First-principles data

compound  space group  case  theory  remark  result
Fe13Ge3  Pm-3m  -  r2SCAN  -  density of states within about 0.4 eV of the Fermi level 0.667 states/eV per atom; spin polarisation near the Fermi level -42.17 %; largest spin moment on one atom 2.763 μB
Mg₆Zr₃Sc₅  No. 38  -  r2SCAN  -  density of states within about 0.4 eV of the Fermi level 0.820 states/eV per atom
Ca2Fe2Ge2N  C2/m  C substituting for N, 1 in 4  r²SCAN+rVV10  -  density of states within about 0.4 eV of the Fermi level 0.440 states/eV per atom
AuCuSn₂  No. 148  -  r2SCAN  -  density of states within about 0.4 eV of the Fermi level 0.325 states/eV per atom
IrCo5Al2  Amm2  -  PBEsol  -  density of states within about 0.4 eV of the Fermi level 1.283 states/eV per atom; spin polarisation near the Fermi level -59.20 %; largest spin moment on one atom 1.420 μB
SrCaLa2In4  R-3m  Ga substituting for In (14-fold site), 1 in 16  HSE06  -  density of states within about 0.4 eV of the Fermi level 0.542 states/eV per atom
Hf₂ZrTaS₈  No. 10  Bi(Hf) (site 1 of 2), 1 of 4 replaced  r²SCAN+D3(BJ)+SOC  -  density of states within about 0.4 eV of the Fermi level 0.319 states/eV per atom
La4Cu3S4O4  Fmm2  neutral La interstitial, 30-atom cell  PBEsol  doubtful: it relaxed to a cell whose proportions differ from the given one's by over 8%  density of states within about 0.4 eV of the Fermi level 0.217 states/eV per atom
TaW₆Al  No. 123  W(Ta) (q = 0), supercell size: 32 atoms  HSE06  -  density of states within about 0.4 eV of the Fermi level 0.541 states/eV per atom
MgZr₅In₆  No. 2  Inᵢ (q = 0), supercell size: 24 atoms  r2SCAN  -  density of states within about 0.4 eV of the Fermi level 0.510 states/eV per atom
Mg₃MoN₃  No. 63  -  r2SCAN  -  density of states within about 0.4 eV of the Fermi level 0.124 states/eV per atom
PdAu₆  No. 123  V(Pd) (q = 0), supercell size: 28 atoms  HSE06  -  density of states within about 0.4 eV of the Fermi level 0.229 states/eV per atom